DFT results

Task: estimate the rev-vdW-DF2 result for the surface reaction Ru(cyclo[CCHCHCHCH])_ads → Ru_ads + cyclo[CCHCHCHCH]_ads on Ru(10-11).
Answer: Ru-C distance in the transition state (breaking bond) 2.60 Å, magnitude of the transition state's imaginary frequency (rigid slab) 130 cm-1, net Bader charge on the adsorbate in the transition state -0.56 e and zero-point correction to the forward barrier -0.05 eV